## Fe₅B₂Si [I4/mcm], cobalt replacing iron (3-fold site), substituted fraction x = 1/20
HSE06 results
remark: doubtful: it includes the strain energy of another functional's geometry
substitution energy: 0.0 eV

## barium iridate [C2/c], lanthanum replacing barium (10-fold site), substituted fraction x = 1/6
MACE-MPA-0 (machine-learned potential) results
substitution energy: -2.0 eV

## zirconium monosulfide [I4₁md], titanium replacing zirconium, substituted fraction x = 1/18
MACE-MPA-0 (machine-learned potential) results
substitution energy: 0.5 eV

## alpha-magnesium nitride, tungsten replacing magnesium, substituted fraction x = 1/24
HSE06 results
substitution energy: 4.5 eV

## C15 Cr₂Ta, manganese replacing chromium, substituted fraction x = 1/16
r2SCAN results
substitution energy: 0.1 eV

## Sr₄Ba₃O₇ [Immm], phosphorus replacing oxygen (site 4 of 4), substituted fraction x = 1/14
SevenNet-0 (machine-learned potential) results
substitution energy: 4.9 eV

## calcium selenate [Cmce], fluorine replacing oxygen (site 1 of 3), substituted fraction x = 1/16
optB88-vdW results
remark: doubtful: it includes the strain energy of another functional's geometry
substitution energy: -1.4 eV

## FePd3 [P63/mmc], Cu substituting for Fe, 1 in 6
r²SCAN+rVV10 results
remark: doubtful: it includes the strain energy of another functional's geometry
substitution energy: 0.5 eV

## In₆Ag₂Au₅Sb₂ [P1], tin replacing indium (site 4 of 6), substituted fraction x = 1/12
r2SCAN results
substitution energy: 0.4 eV

## Mg6YAg4 [P-6m2], Au substituting for Mg (4-fold site), 1 in 18
HSE06 results
substitution energy: -0.6 eV

## PdMoHf₄ [P4/mmm], yttrium replacing hafnium (next to 9 Hf, 1 Mo and 4 Pd), substituted fraction x = 1/16
HSE06 results
remark: doubtful: it includes the strain energy of another functional's geometry
substitution energy: 0.2 eV

## Pd2B [Pnnm], C substituting for B, 1 in 8
WC results
remark: doubtful: it includes the strain energy of another functional's geometry
substitution energy: 1.9 eV

## Ti2Sn [P63/mmc], Be substituting for Sn, 1 in 12
PET-OMAD-S (machine-learned potential) results
substitution energy: 1.2 eV

## Pb7SnS6Se2 [P-1], Ge substituting for Pb (next to 5 S and 1 Se), 1 in 14
PBEsol results
substitution energy: 0.8 eV

## TaNi9Sb2 [P4/mmm], Nb substituting for Ta, 1 in 4
r2SCAN results
substitution energy: 0.3 eV

## rhodium triphosphide [Im3̄], silver replacing rhodium, substituted fraction x = 1/8
PET-OMat-S (machine-learned potential) results
substitution energy: 3.5 eV

## pyrite-type ruthenium(IV) oxide, hafnium replacing ruthenium, substituted fraction x = 1/8
r2SCAN results
remark: doubtful
substitution energy: -6.1 eV

## LuLiC₂O₆ [R3̄], barium replacing lutetium, substituted fraction x = 1/4
LDA results
remark: doubtful: it includes the strain energy of another functional's geometry
substitution energy: 3.7 eV

## CoIrSr₂Si₂ [P4̄m2], ruthenium replacing iridium, substituted fraction x = 1/4
PBEsol results
substitution energy: 0.6 eV

## Mn₃CrMo₂ [R3̄m], vanadium replacing chromium, substituted fraction x = 1/4
r2SCAN results
substitution energy: -0.5 eV

## Al₄RhIr₂Ti [R3̄m], germanium replacing aluminum (8-fold site), substituted fraction x = 1/16
r²SCAN+D3(BJ) results
remark: not the ground state
substitution energy: 1.2 eV

## SnGa₅Ba₅ [P6̄m2], strontium replacing barium (14-fold site), substituted fraction x = 1/15
HSE06 results
substitution energy: 0.2 eV

## IrRu [Cm], platinum replacing ruthenium (site 5 of 5), substituted fraction x = 1/15
PBEsol results
substitution energy: 0.4 eV

## Pd2GeO6, As substituting for O (next to 2 Ge and 1 Pd) in a sheet, 1 in 30
r2SCAN results
substitution energy: 3.5 eV

## AlKFr₂Cl₆ [Fm3̄m], cesium replacing potassium, substituted fraction x = 1/4
mBEEF results
remark: doubtful: it includes the strain energy of another functional's geometry
substitution energy: 0.3 eV

## chalcopyrite ZnSiAs2 [I-42d], Ga substituting for Si, 1 in 8
PBEsol results
substitution energy: 0.2 eV

## NbSnPtS6 [P3m1], Al substituting for Pt, 1 in 4
rVV10 results
substitution energy: -1.2 eV

## Fe₄Bi₂O₉ [Pbam], magnesium replacing bismuth, substituted fraction x = 1/4
PBEsol results
remark: not the ground state; doubtful
substitution energy: -2.2 eV

## Sr2Au3Al4Sb [P-4m2], Zn substituting for Au (4-fold site), 1 in 12
PBEsol results
substitution energy: 0.8 eV

## manganese selenide [P4/nmm], bismuth replacing manganese, substituted fraction x = 1/16
r²SCAN+rVV10 results
remark: doubtful: it includes the strain energy of another functional's geometry
substitution energy: 3.3 eV

## VRb₂Cl₅Br [I4mm], chromium replacing vanadium, substituted fraction x = 1/4
MACE-MPA-0 (machine-learned potential) results
substitution energy: 1.0 eV

## delafossite CuLaO₂, vanadium replacing copper, substituted fraction x = 1/8
PBEsol results
substitution energy: 0.5 eV